Simulation summary

crystal, space group, theory, remark, mixing energy relative to LaAlTe2 and GdAlTe2 in the Pm structure [meV per atom]
triclinic La2GdAl3Te6, P1, TPSSh, doubtful: it includes the strain energy of another functional's geometry, 3.547